First-principles data

compound; case; theory; remark; result
As DB with one Al, one Ga and one In back bond near the Al2O3/As-terminated In0.5Ga0.5As(001) interface; 1.0 Å into the In0.5Ga0.5As from interface 2, the lower As-terminated (001) face of In0.5Ga0.5As against Al2O3, total charge 0, reaction: As• + NH3 → As-NH2 + H; r2SCAN+rVV10; "one path at one site in one model; the bonds that change differ from those named; the released atom ends up bonded, not free; not checked against measurements"; "E_TS − E_IS 0.98 eV; energy of the transition state relative to the final state 1.33 eV; reaction energy ΔE_r (E_FS − E_IS) -0.34 eV"
three-coordinated Si defect (2 × Si, 1 × O neighbors) near the interface of Si(001) with Al2O3; 0.6 Å into the Si from interface 1, the upper (001) face of Si against Al2O3, total charge 0, reaction: Si• + H2 → Si-H + H; HISS; "one path at one site in one model; the released atom ends up bonded, not free; may include a change elsewhere in the stack; the same calculation in HSE06 missed its lab check"; E_TS − E_IS 0.89 eV
threefold-coordinated In atom (two As neighbors, one O neighbor, one dangling bond) near the HfO2/In-terminated InAs(001) interface; 0.3 Å into the InAs from interface 1, the upper cation-terminated (001) face of InAs against HfO2, total charge 0, reaction: In• + H2 → In-H + H; DFT (r2SCAN); "one path at one site in one model; the released atom ends up bonded, not free; an end point may not be fully relaxed; not checked against measurements"; E_TS − E_IS 1.30 eV
Si dangling bond (Ge, O, Si back bonds) near the interface in HfO2/SiO2/Si0.5Ge0.5(001) strained to match Si; 0.4 Å into the Si0.5Ge0.5 from interface 4, the lower (001) face of Si0.5Ge0.5 against SiO2, total charge +1, reaction: Si-H + H in a bond of the channel → bare Si + H2; DFT (r2SCAN); "one path at one site in one model; the same calculation in HSE06 missed its lab check"; "E_TS − E_IS 1.19 eV; energy of the transition state relative to the final state 0.92 eV; reaction energy ΔE_r (E_FS − E_IS) 0.27 eV"